Simulation summary

Si_C near the SiO2/4H-SiC heterointerface, model 3 with both polar faces, in 4H-SiC, 6.4 Å from Si-face SiO2/4H-SiC(0001) interface 1, site coordinated by 4 Si by HSE06 (remark: one site in one model; this method missed its lab check) → effective correlation energy U for defect charge q = +1 0.56 eV
N on O's site in amorphous In-Ga-Zn oxide (In:Ga:Zn = 5:1:3), at an O site originally bonded to Zn at 1.91 Å, Zn at 1.99 Å, In at 2.25 Å by HISS (remark: a learned potential made the glass; not checked against measurements, and a related check on crystals missed; a single hole may be bound too weakly; one site in one model) → effective electron correlation energy (U) -0.73 eV
an O vacancy near the interface of amorphous Al2O3 on ZnO(11-20), 3.8 Å into the ZnO from interface 1, at a site bonded to 4 Zn by r2SCAN (remark: one site in one model; the same calculation in HSE06 missed its lab check) → effective correlation energy U for defect charge q = +1 -0.70 eV
near-interfacial V_Si center in a SiO2-on-Si(111) stack, Δz = 4.7 Å into Si from interface 2, site with coordination 4 (all Si) by r2SCAN (remark: one site in one model; a nearby site is lower; a lower state of another sort isn't counted; includes a wider rearrangement of the stack; its rebonding leaves an atom further out short of a bond; not converged with the cell's size; the same calculation in HSE06 missed its lab check) → effective correlation energy U for defect charge q = +1 0.32 eV